{"compound": "first-order saddle point on the gas-phase protolysis pathway from PtF₆ + HI to PtF₅I + HF", "system": "step 2 of 2 on the triplet surface", "method": "ωB97X-D3(BJ)", "length of the Pt–F bond that is cleaved in the reaction [Å]": 3.01, "Mayer bond order of the Pt–F bond broken in the reaction": 0.10, "length of the H–I bond that is cleaved in the reaction [Å]": 3.68, "Mayer bond order of the H–I bond broken in the reaction": 0.00, "Pt–I distance (bond formed in the reaction) [Å]": 2.87, "Pt–I Mayer BO (bond made in the reaction)": 0.22}
{"compound": "the transition state of the gas-phase protolysis Pt(NH2)2F4 + NH3 → Pt(NH2)3F3 + HF", "system": "singlet path", "method": "ωB97X-D3(BJ)", "r_Pt–F (breaking bond) [Å]": 2.33, "Pt-F Mayer bond order (breaking bond)": 0.33, "r_H–N (breaking bond) [Å]": 1.15, "H-N Mayer bond order (breaking bond)": 0.66, "r_Pt–N (forming bond) [Å]": 2.02, "BO_Mayer(Pt–N) of the forming bond": 0.78}
{"compound": "gas-phase reaction Pt(NH₂)F₅ + NH₃ → Pt(NH₂)₂F₄ + HF", "method": "ωB97X-D3(BJ)", "r(Pt–F) of the reacting bond in the first reactant [Å]": 1.88, "Mayer bond index for the Pt-F bond that reacts in the first reactant": 0.78, "first reactant's Hirshfeld charge on platinum [e]": 0.90, "length of the reacting H–N bond in the second reactant [Å]": 1.01, "MBO(H–N) for the reacting bond in the second reactant": 1.00}
{"compound": "intermediate in the gas-phase formation of PtClF₅ and BCl₂F from PtF₆ and BCl₃ via ligand exchange", "system": "triplet, whose only reacting bonds are the old Pt-F and the new B-F", "method": "ωB97X-D3(BJ)", "length of the Pt–F bond that is cleaved in the reaction [Å]": 2.05, "Mayer bond order of the Pt–F bond broken in the reaction": 0.36, "length of the B–Cl bond that is cleaved in the reaction [Å]": 3.43, "Mayer bond order of the B–Cl bond broken in the reaction": 0.04, "Pt–Cl distance (bond formed in the reaction) [Å]": 5.34, "Pt–Cl Mayer BO (bond made in the reaction)": 0.00}